Simulation summary

The reaction H2S → SH* + H* (dissociative adsorption) on unfunctionalized a-InGaZnO$_{4}$ (1.16 nm² cell) was studied in HSE06-D3(BJ)//r2SCAN+rVV10 (remark: one patch of a glass that a learned potential made), where its calculated band gap of the thin slab before the reaction step (surface states included) equals 2.99 eV, its vacuum-aligned highest occupied eigenvalue of the initial slab equals -8.02 eV, its energy of the slab's lowest unoccupied state relative to the vacuum level before reaction equals -5.03 eV and its calculated thin-slab E$_{g}$ including surface states in the adsorbed-product state equals 2.95 eV. Within r2SCAN on HSE06 geometries, interstitial Au in monoclinic HfO2 [P21/c] (charge +2, spin 1/2, about Ci symmetry, nucleus: Hf with 7 O at 2.02 to 2.32 Å, 3.32 Å from the atom with the most spin, mean of 2 alike) (remark: this charge is never the stable one) is found to have a net spin within the atom's Voronoi cell of 0.000 electrons. Within optB88-vdW//r2SCAN+rVV10, the reaction [C4H10O3P]* + Ru(tmm)(CO)3 → [C4H10O3P]Ru(tmm)(CO)2* + CO (Ru(tmm)(CO)3 = tricarbonyl(trimethylenemethane)ruthenium) at a full inhibitor layer of butylphosphonic acid (bound by BuPO3H2 + OH* → PC4H10O3* + H2O; 1.4 per nm²) on amorphous WO$_{3}$ slab with a surface OH density of 4.1 per nm², modeling the native oxide on tungsten (1.46 nm² cell) (remark: not checked against measurements; from a constrained structure, not a true saddle; its electronic state is in doubt; may be too low, as electrons probably enter the slab's coarsely sampled conduction band; one patch of a glass that a learned potential made) is found to have an E$_{TS}$ − E(separated reactants) of 1.09 eV and an energy barrier with respect to the adsorbed state of 2.05 eV. polar Pca2₁ Hf$_{0.5}$Zr$_{0.5}$O$_{2}$ containing Ba on 6.25% of cation sites together with compensating O-site vacancies on 3.12% of O sites ((111) film at +2% biaxial strain, one quasi-random Hf15Zr15Ba2O62 cell, single domain, axis 1 the long one and 3 along the polarization as counted from fluorite) was studied in r2SCAN+rVV10 (remark: not checked against measurements; the polar phase is strongly distorted; functionals disagree widely), where its piezoelectric coefficient e$_{33}$ equals -1.47 C/m2.